Computed values

| compound | space group | case | functional | remark | result |
|---|---|---|---|---|---|
| diffusion of the O interstitial or interstitialcy along the Σ3 (112)[1-10] symmetric tilt grain boundary in rock-salt TiN | - | - | GGA-PBEsol | not checked against measurements | migration barrier (along [1-10]) 2.10 eV; migration barrier (along [11-1]) 4.44 eV; migration barrier in the easiest direction minus the bulk's 1.26 eV; migration barrier in the easiest direction minus the bulk's, plus the segregation energy -4.16 eV |
| zirconium disilicide | Cmcm | vacancy-assisted molybdenum migration, replacing Zr, paired with a vacancy on the Zr sublattice, axis lengths c < a < b | RPBE on r2SCAN geometries | not checked against measurements; an upper bound; activation energies built on it missed their lab check | migration barrier (along [100]) 4.44 eV; upper bound on the migration barrier (within the (010) plane) 4.62 eV; upper bound on the migration barrier (in all three dimensions) 5.53 eV; top of the highest hop in which the guest moves (above the lowest guest-vacancy pair) 4.01 eV |
| cubic boron arsenide | F-43m | N_i migration, path: the lowest for long-range travel, charge +1 | r²SCAN | not checked against measurements | migration barrier 1.48 eV; migration volume (positive if pressure raises the barrier) -1.2 Å³; slope of the migration barrier with tensile biaxial strain in the (001) plane (minimum over orientations) -52 meV/%; slope of the migration barrier with tensile biaxial strain in the (001) plane (maximum over orientations) 123 meV/%; slope of the migration barrier with tensile strain under uniaxial stress along [110] (minimum over orientations) -81 meV/%; slope of the migration barrier with tensile strain under uniaxial stress along [110] (maximum over orientations) 66 meV/% |
| Ir | Fm-3m | Sc migration by the vacancy mechanism, on Ir's site, paired with a vacancy of Ir | RPBE on r2SCAN geometries | not checked against measurements | migration barrier (in all three dimensions) 2.32 eV; top of the highest hop in which the guest moves (above the lowest guest-vacancy pair) 1.04 eV; solute-vacancy binding energy (positive if they attract) -0.01 eV |